DFT results

crystal & symmetry & system & method & result \\
\hline
orthorhombic AsBiNbTa & Imm2 & P = 7.5 GPa & LDA (VWN) & near-Fermi-level density of states (DOS, window half-width ≈ 0.2 eV) 0.262 states/eV per atom; ⟨vF⟩ 4.082 10⁵ m/s \\
orthorhombic AlAsBiIn & Pmm2 & - & PET-OMat-S (machine-learned potential) & formation energy per atom -0.09 eV atom⁻¹ \\
tetragonal As2BaMn2 & I4/mmm & - & MACE-MPA-0 (machine-learned potential) & atomic volume 20.5 Å³/atom \\
rhombohedral BrMg2P & R3m & lattice fixed to that of Mg2AsBr & SevenNet-0+D3(BJ) (machine-learned potential) & bulk elastic modulus 21 GPa \\